Computed values

[PBEsol on HSE06 geometries] 4H-SiC [P63mc], interstitial Mo, 4H polytype, charge +1, spin 1/2, about C3v symmetry, nucleus: Si with 4 C at 1.78 to 2.06 Å and 1 Mo at 2.19 Å, 2.19 Å from the atom with the most spin, mean of 3 alike: Voronoi spin population of the atom = 0.020 electrons
[DD-PBE0 on HSE06 geometries] monoclinic HfO₂, Cu-La pair (Cuᵢ–La_Hf), charge +1, spin 1/2, about C1 symmetry, nucleus: Hf with 7 O at 2.05 to 2.23 Å and 1 Cu at 2.56 Å, 2.56 Å from the atom with the most spin: Voronoi spin population of the atom = -0.006 electrons